First-principles data

DFT (PBEsol) predicts that the (010) surface of Ca2SnO4 (Pbam) (9.7 Å film) has an average nearest-neighbor distance ⟨d_NN⟩ of 2.125 Å, a z_max − z_min of the slab's atomic positions of 8.423 Å and a smallest interatomic separation of 2.027 Å.
PET-OMat-S (machine-learned potential) predicts that LiPd(11-20) (P-6m2) (8.2 Å film) has a specific surface energy of 1.1 J m-2.
DFT (PBE) gives c-BN(110) (3.8 Å film) a conduction band minimum below the vacuum level of 5.7 eV. Experiment gives BN (cubic, F-43m) an electron affinity of -0.3 eV.
DFT-LDA gives Ir2SbAsS2(001) (P21) (5.9 Å film) (remark: doubtful: it includes the strain energy of another functional's geometry) a specific surface energy of 1.4 J m-2.
DFT (PBEsol) predicts that WReO6 (P4/mmm) (remark: doubtful) has a N(E) within ~0.4 eV of E_F of 0.170 states/eV per atom.
r2SCAN+rVV10 predicts that a neutral O vacancy defect in CrOCl (Pmmn) (24-atom cell, from the pure elements) has an energy of formation of 5.4 eV.
TPSS gives Ti3Cr2N5 (C2/m) (remark: doubtful: it includes the strain energy of another functional's geometry) a heat of formation of -1.3 eV per atom.
DFT (PBE) gives a neutral Ta interstitial in TaSi5Ge6 (P-4m2) (24-atom cell) a N(E) within ~0.4 eV of E_F of 0.369 states/eV per atom.
DFT (r2SCAN) predicts that a neutral Pd-on-Mg antisite in CsCl-type MgPd (Pm-3m) (32-atom cell) has an average outward movement of the atoms coordinating the defect site of 0.036 Å and a max. displacement of host atoms of 0.066 Å.
DFT (PBE) predicts that the (100) surface of Ni2Si (Pnma) (7.4 Å film) has a N(E) within ~0.2 eV of E_F of 0.645 states/eV per atom.
DFT (PBEsol) gives a Ge-for-P substitution in NaSnP (Cmc21) (under +1% of biaxial strain in the (10-10) plane (on the ordered crystal's own axes), 1 in 8) (remark: doubtful: it includes the strain energy of another functional's geometry) a substitution energy E_sub of 1.1 eV.
DFT (r2SCAN) gives the (11-20) surface of MgZn3S2Se2 (P3m1) (6.0 Å film) (remark: doubtful: it includes the strain energy of another functional's geometry) a specific surface energy of 0.5 J m-2.
DFT (PBEsol) gives Cd2MnS3(010) (Imm2) (18.1 Å film) a largest single-site spin moment (m_max) of 4.111 Bohr magnetons.
DFT (r2SCAN) predicts that Al2InGa3Sb6 (C2) has a N(E) within ~0.4 eV of E_F of 0.350 states/eV per atom.
rev-vdW-DF2 predicts that a sheet of scacchite (MnCl2) (3 layers) (remark: not the ground state) has a largest single-site spin moment (m_max) of 4.436 Bohr magnetons.
DFT (r2SCAN) predicts that NiAs-type PtBi(11-20) (6.5 Å film) has a work function Φ of 4.6 eV.
DFT (PBE) predicts that Sn4Se7S (R3m) has a B_0 of 31 GPa.
PET-OMAD-S (machine-learned potential) gives Nb2CN (R-3m) an atomic volume of 11 Å³ per atom.
r2SCAN+rVV10 predicts that GeBi2Te4 (R3m) (remark: doubtful) has an effective mass of electrons of 0.19 mₑ.
DFT (PBEsol) predicts that CuPdSn8 (C222) has an atomic volume of 23 Å³ per atom.
PET-OMat-S (machine-learned potential) gives Sn5SeTe4 (R-3m) (remark: without LO-TO splitting) an ω_max(Γ) of 146 cm-1.
DFT (PBEsol) gives LaTiSi2(100) (Pmn21) (7.5 Å film) an average nearest-neighbor distance ⟨d_NN⟩ of 2.581 Å, a z_max − z_min of the slab's atomic positions of 5.977 Å and a smallest interatomic separation of 2.385 Å.
PET-OMat-S (machine-learned potential) gives TiTaAl4 (Amm2) a heat of formation of -0.3 eV per atom.
MACE-MPA-0 (machine-learned potential) predicts that a Te-for-Se substitution in chalcopyrite CuAlSe2 (1 in 16) has a substitution energy E_sub of 0.7 eV.